Calculated properties

[r2SCAN] Be2GeSiP4 in I-4: rigidity modulus = 73.5 GPa, elastic modulus = 175 GPa, Poisson's ratio = 0.19, calculated density = 2.95 g/cm3, incompressibility K = 95.3 GPa, universal elastic anisotropy index = 0.26
[r2SCAN] LaNi2Cu3 in P6/mmm: elastic stiffness constant C11 = 186 GPa, elastic stiffness constant C12 = 93.8 GPa, elastic stiffness constant C13 = 87.5 GPa, elastic stiffness constant C33 = 227 GPa, elastic stiffness constant C44 = 56.9 GPa
[r2SCAN] Mg5HfPt6 in Cmmm (remark: metallic, and in good metals electrons carry most of the heat): bulk-to-shear modulus ratio = 2.30, longitudinal wave speed cL = 4.22 km s⁻¹, transverse sound velocity = 2.21 km s⁻¹, average acoustic velocity = 2.48 km s⁻¹, Debye temp. = 293 K, κph,min = 0.76 W/m·K
[r2SCAN] La4IrIn2 in C2/m: volume per atom = 31.8 A^3/atom
[r2SCAN] K2(N3)Br in P4/mbm: me* = 0.77 m₀
[r2SCAN] Y3Ag2In9 in Immm: real part of the dielectric function at 633 nm = -5.7, imaginary part of the dielectric function at 633 nm = 27
[r2SCAN] AgPdGaO4 in Imma: n-type DOS effective mass = 0.52 m₀, effective density of states in the conduction band at 300 K = 9.5e+18 per cm³, energy difference between the first and second conduction bands = 0.60 eV, effective mass (holes) = 2.6 m₀, mh* (DOS) = 4.3 m₀, 300 K effective density of valence-band states NV = 2.2e+20 per cm³
[r2SCAN] Rb2BaOs2O7 in I4/mmm: electron occupation of the 2p subshell per oxygen atom = 5.0, occupied O 2p band center relative to the valence band maximum = -3.93 eV
[HSE06] LaBiO3 in C2/c: calculated band gap = 4.31 eV
[r²SCAN+U] Rb2UBr2Cl4 in C2/m: mean atoms-in-molecules (AIM) charge on Rb = 0.89 e, mean atoms-in-molecules (AIM) charge on U = 2.36 e, mean atoms-in-molecules (AIM) charge on Br = -0.68 e, mean atoms-in-molecules (AIM) charge on Cl = -0.70 e
[r²SCAN+rVV10] LiTl3S2 in C2/m: mh* (DOS) = 2.9 m₀, 300 K effective density of valence-band states NV = 1.2e+20 per cm³, splitting of the top two valence bands = 0.19 eV
[r2SCAN] CsIrPoO6 in Imma: largest sphere-integrated spin magnetisation = 0.71 μ_B, energy of the most stable non-altermagnetic spin configuration with respect to the most stable altermagnetic one = -15 meV per magnetic atom
[r²SCAN shifted to the HSE06 gap] Na2SrPuO4 in P2/m: lowest photon energy with direct absorption coefficient α_dir ≥ 1 μm⁻¹ = 3.49 eV, calculated onset–gap separation (E_onset − E_gap) = 0.15 eV, lowest photon energy with direct absorption coefficient α_dir ≥ 10 μm⁻¹ = 5.36 eV, direct absorption coefficient at 589 nm = 0.00 per μm, limiting efficiency of a 0.5-micrometre-thick solar cell based on the direct absorption spectrum = 1.2 %
[HSE06] La3SbO7 in Cmcm: calculated band gap = 4.62 eV
[r²SCAN+rVV10 shifted to the HSE06 gap] MgMnSe2 in P-4m2: n(E ⊥ c) at 589 nm = 2.37, refractive index along the c axis at 589 nm = 2.32
[r²SCAN+rVV10] Rb2KSbSe4 in I-42m, Mössbauer signal from 121Sb nuclei: Sb isomer shift δ (vs. InSb) = 1.64 mm/s, quadrupolar coupling constant at the Sb nucleus = 0.09 mm/s, electric field gradient Vzz at Sb = -0.21 ×10²¹ V/m², Sb-site field-gradient asymmetry parameter = 0.00
[r2SCAN] Fe2RuSi in Pmmm: mean interband ε″ (800–2500 nm) = 33
[r2SCAN] CeCrGe3 in P63/mmc: electron occupation of the 4s subshell per germanium atom = 1.3, occupied Ge 4s band center relative to the Fermi level = -9.09 eV, electron occupation of the 4p subshell per germanium atom = 2.7, occupied Ge 4p band center relative to the Fermi level = -3.43 eV
[r²SCAN+U] Ca2NbMoO6 in C2/m: enthalpy of formation = -3.00 eV atom⁻¹
[r2SCAN] CaPdSn6 in Amm2: volume per atom = 25.8 A^3/atom
[r2SCAN] CaScF5 in Immm: ∂Eg/∂p = 52.6 meV/GPa, calculated volumetric deformation potential of the energy gap = -3.80 eV, calculated logarithmic volume derivative of the minimum direct bandgap = -3.80 eV, incompressibility K = 72.2 GPa
[r2SCAN] RuOsSb4 in P2/m, Mössbauer signal from 99Ru nuclei: Ru isomer shift relative to Ru metal = -0.58 mm/s, quadrupolar coupling constant at the Ru nucleus = 1.14 mm/s, electric field gradient Vzz at Ru = 14.7 ×10²¹ V/m², Ru-site field-gradient asymmetry parameter = 0.79
[r²SCAN+rVV10] K3TlCl6 in P2_1/c: bulk-to-shear modulus ratio = 2.88, longitudinal wave speed cL = 3.03 km s⁻¹, transverse sound velocity = 1.47 km s⁻¹, average acoustic velocity = 1.66 km s⁻¹, Debye temp. = 160 K, κph,min = 0.35 W/m·K
[r²SCAN+rVV10] La6CSe3S2 in C2/m: electric field gradient Vzz at C = 0.12 ×10²¹ V/m², C-site field-gradient asymmetry parameter = 0.70, electric field gradient Vzz at S = -0.18 ×10²¹ V/m², S-site field-gradient asymmetry parameter = 0.51, size of the S NMR quadrupolar coupling CQ = 0.304 MHz, highest S NQR frequency = 0.158 MHz